intermetallic UNiSn in F-43m, Cu_Ni center, 1-in-8 replacement; DFT-PBEsol; density of states within about 0.4 eV of the Fermi level: 2.133 states/eV per atom; spin polarisation near the Fermi level: 82.21 %; net spin moment of the cell: 16.66 μB; largest spin moment on one atom: 1.815 μB
(100) intermetallic LaRhPdIn2 surface in P4/nmm, film thickness 6.8 Å; vdW-DF3-opt1; calculated band gap: 0.00 eV
Y2Pt8P (yttrium platinum phosphide) in Cm, neutral N_i center, 33-atom simulation cell; SCAN+rVV10; density of states within about 0.4 eV of the Fermi level: 0.410 states/eV per atom
LaIrZn in Pnma, (010) surface, 8.3 Å film; DFT-PBEsol; work function: 3.21 eV
RbH in Pm-3m, Cs substituting for Rb, 1 in 16; DFT (r2SCAN); lattice constant a: 3.589 Å; mean distance from the doped site to its 8 nearest neighbours: 3.168 Å; change in volume per atom: 1.517 %
TiTa2Mo6 in P-31m, Mn substituting for Mo, 1 in 18; hybrid DFT (HSE06); density of states within about 0.4 eV of the Fermi level: 0.519 states/eV per atom
HfRuCo2B (hafnium ruthenium cobalt boride) in P2/m; DFT-PBEsol; largest spin moment on one atom: 0.492 μB
Ba3SnN (barium tin nitride) in P6_3/mmc, (11-20)-oriented surface, film thickness 11.3 Å; hybrid DFT (HSE06); work function: 2.16 eV
Ca2Zn4Ga3Si (calcium zinc gallium silicide) in P-4m2; BEEF-vdW (remark: doubtful); density of states within about 0.4 eV of the Fermi level: 0.308 states/eV per atom
HfTa2AlC2 (hafnium tantalum aluminum carbide) in P6_3/mmc; MS-PBEl; density of states within about 0.4 eV of the Fermi level: 0.273 states/eV per atom
Cr3N2 in R-3c, neutral Cr vacancy, 40-atom cell; MS1 (remark: doubtful: the run may have ended in a false, metastable or unconverged electronic or spin state); spin polarisation near the Fermi level: 5.35 %; net spin moment of the cell: 4.605 μB
FeSi-type OsSi; HSEsol; onset of strong absorption (10 per μm): 1.575 eV; reflectance at 589 nm: 42.36 %; refractive index at 589 nm: 4.510; extinction coefficient at 589 nm: 0.969; refractive index at 193 nm: 3.400; extinction coefficient at 193 nm: 1.620
NaO2 (sodium oxide) in Pa-3, (110)-oriented surface, film thickness 7.7 Å; rVV10 (remark: doubtful: it includes the strain energy of another functional's geometry); surface energy: 0.30 J/m2
Y4SbBi3 in P2/c; r2SCAN+SOC (remark: doubtful); density of states within about 0.4 eV of the Fermi level: 0.136 states/eV per atom
Al2Ga4P3As3 in P-4m2, Sn_Ga center (site 1 of 2), 1-in-16 replacement; DFT-PBEsol (remark: doubtful); substitution energy: 1.49 eV
intermetallic ScPd5Al4 in P4/mmm; DFT (r2SCAN); lattice constant a: 3.056 Å; lattice constant c: 15.94 Å
CrInCs2I2Cl4 in I4/mmm; DFT (r2SCAN); volume: 35.1 Å³/atom
Sc2Pd2Ga in Immm; hybrid DFT (HSE06) (remark: doubtful: it includes the strain energy of another functional's geometry); formation energy: -0.97 eV/atom
H6SeSBr2 in R3m; DFT (LDA) (remark: doubtful: it relaxed to a cell whose proportions differ from the given one's by over 8%); bulk modulus: 22 GPa
Au2Cu13 in P-1, (010) surface, 10.8 Å film; hybrid DFT (HSE06) (remark: doubtful: it includes the strain energy of another functional's geometry); surface energy: 1.39 J/m2
intermetallic SrAgIn2 in Cmcm; HSE03; density of states within about 0.4 eV of the Fermi level: 0.334 states/eV per atom
Ga4Au4PdNi3Pt4 in I4mm; PET-OMat-S (machine-learned potential); formation energy: -0.30 eV/atom
Sr5CaZn4 in P4/mmm, (110) surface, 10.9 Å film; DFT (r2SCAN); work function: 2.72 eV
Ba3AlN3 in P63/m, (11-20) surface, 8.0 Å film; DFT-PBEsol; work function: 2.45 eV